NaICl₄ (space group C2/c, no. 15) was studied in r²SCAN+rVV10 (remark: elastically unstable), where its density equals 2.73 g/cm3. Cu2O (space group Cmcm) was studied in r2SCAN (remark: elastically unstable), where its density equals 6.06 g/cm3. In the lab, Cu2O (Pn-3m) shows a density of 6 g/cm³ (293 to 298 K). Sc₄Mg₂Hf (space group Cmmm, no. 65) was studied in r2SCAN, where its density equals 3.97 g/cm3. Within r²SCAN+rVV10, Li(NH₃)BH₄ (space group Pnma, no. 62) is found to have a density of 0.74 g/cm3. Experimentally, it has a density of 0.673 g/cm³ (powder). antifluorite K2ReBr6 (space group Fm-3m) was studied in r²SCAN+rVV10, where its density equals 4.52 g/cm3. As measured, it has a density of 4.4 g/cm³ (J1_1 type, X-ray density). Ba₈RhAg₂Au (space group P2/m, no. 10) was studied in r2SCAN, where its density equals 4.63 g/cm3. UCuSb₂ (space group P2₁/m, no. 11) was studied in r2SCAN, where its density equals 9.68 g/cm3. Y2MgCo9 (space group R3m) was studied in r2SCAN, where its density equals 7.19 g/cm3. RbCuCl₂ (space group R-3m, no. 166) was studied in r²SCAN+rVV10 (remark: elastically unstable), where its density equals 2.35 g/cm3. Ag2AlGeS4 (space group I-4) was studied in r2SCAN, where its density equals 4.11 g/cm3. Hf₄CuGaC₂ (space group P-6m2, no. 187) was studied in r2SCAN, where its density equals 11.5 g/cm3. Within r2SCAN, Ag₂Ga₃ (space group P-3m1, no. 164) (remark: elastically unstable) is found to have a density of 7.53 g/cm3.